First-principles data

Formula	Symmetry	Functional	Average DOS within approximately ±0.2 eV of the Fermi level [states/eV per atom]	Spin polarization near the Fermi level [%]	Maximum site-projected spin moment [Bohr magnetons]
FePb	P6/mmm	r²SCAN+rVV10	0.561	-24.83	2.834